Computed values

We ran HSE06 on the (010) surface of Sr6S5Se (C2/m) (12.7 Å thick) and found that its EA is 1.6 eV. When the (10-10) surface of Ga5AlN3As3 (P31m) (5.3 Å thick) is calculated with r²SCAN+SOC, the EA is 4.2 eV. We ran rev-vdW-DF2 on a free-standing 2D crystal of MoReS4 (molybdenum rhenium sulfide) (Pm) (number of layers: 1) and found that its EA is 4.3 eV. We ran MS-B86bl on the (11-20) surface of Ga2PAs (R-3m) (9.8 Å thick) and found that its EA is 4.0 eV. When the (010) surface of BaPdO3 (barium palladium oxide) (C2/m) (11.3 Å thick) is calculated with SCAN+rVV10, the EA is 3.6 eV. When a free-standing 2D crystal of SbTeBr (P3m1) (number of layers: 1) is calculated with LAK (remark: doubtful), the EA is 4.8 eV. When the (11-20) surface of Sr2CoCuP2 (P-6m2) (5.9 Å film) is calculated with HSE06, the EA is 2.8 eV. When the (100) surface of HPN2 (P2_12_12_1) (9.3 Å thick) is calculated with HISS, the EA is 3.1 eV. When the (100) surface of Sn4GeTe5 (I4) (14.7 Å thick) is calculated with r²SCAN+SOC, the EA is 3.8 eV. We ran r²SCAN+D3(BJ) on the (100) surface of InAl4PSb4 (I-4) (19.2 Å thick) and found that its EA is 4.4 eV. We ran HISS+SOC on the (010) surface of SrLaAuSTe2 (Cmcm) (21.6 Å film) and found that its EA is 2.6 eV. We ran PBEsol on the (100) surface of CdHg2Se2Te (Cmc2_1) (6.6 Å thick) and found that its EA is 4.1 eV. When the (010) surface of Rb2PdO2 (Cmc21) (5.6 Å film) is calculated with HSE06, the EA is 0.5 eV. When the (11-20) surface of KNaHg2Br6 (potassium sodium mercury bromide) (R-3) (14.2 Å thick) is calculated with EV93, the EA is 3.6 eV. When the (010) surface of laurionite-type BaHOCl (4.8 Å thick) is calculated with HSE12, the EA is 1.1 eV. We ran r2SCAN on the (010) surface of iridium tetrafluoride (IrF4) (Fdd2) (14.3 Å thick) and found that its EA is 7.2 eV. When a neutral Br vacancy (next to 1 Ca and 2 Pb) in a sheet of CaPb2Br6 (calcium lead bromide) (supercell size: 27 atoms) is calculated with PBEsol (remark: doubtful), the EA is 4.3 eV. We ran MS0 on a sheet of AuI (C2/m) (4 layers) and found that its EA is 3.5 eV. When the (100) surface of NaAcPb2S4 (sodium actinium lead sulfide) (I4/mmm) (8.9 Å thick) is calculated with HSE06, the EA is 2.9 eV. When the (100) surface of NaMg2AlSe4 (sodium magnesium aluminum selenide) (I-42m) (12.6 Å thick) is calculated with SOGGA, the EA is 4.0 eV. When the (110) surface of YNiF5 (C2/c) (10.1 Å film) is calculated with PBEsol (remark: not the ground state), the EA is 6.2 eV. We ran HISS on the (001) surface of CuPtBiS3 (P212121) (12.5 Å film) and found that its EA is 4.0 eV. We ran HSE06 on the (100) surface of LiMgCl2Br (P2_1/m) (12.5 Å thick) and found that its EA is 2.1 eV. We ran PBEsol on the (110) surface of beta-SrHN (10.4 Å thick) and found that its EA is 1.5 eV. We ran r2SCAN on the (11-20) surface of KMnVF6 (potassium manganese vanadium fluoride) (P312) (8.2 Å thick) and found that its EA is 4.3 eV. When the (100) surface of Cu2AlBSe4 (I-4) (5.4 Å thick) is calculated with HISS+SOC (remark: doubtful: the cells may differ in a second way, such as a distortion that only some of them made, so their differences needn't come from the stated change), the EA is 4.2 eV. We ran PBEsol on a free-standing 2D crystal of Hf2TiS5Se and found that its EA is 5.5 eV. When a free-standing 2D crystal of Hf2Zr2SnS10 (hafnium zirconium tin sulfide) (C2/m) (number of layers: 1) is calculated with rVV10, the EA is 5.7 eV. We ran HSE12s+SOC on the (100) surface of Sr5Se4Te (I4/m) (5.0 Å thick) and found that its EA is 1.9 eV. When the (010) surface of GaAl2As2Sb (Imm2) (6.2 Å thick) is calculated with LDA, the EA is 4.8 eV. We ran r²SCAN+D3(BJ) on a free-standing 2D crystal of In7GaSe8 (indium gallium selenide) (R3m) (number of layers: 1) (remark: doubtful) and found that its EA is 4.2 eV. When the (110) surface of BaSrCdPBi (Cmc21) (13.3 Å film) is calculated with rMS-RPBEl, the EA is 1.8 eV.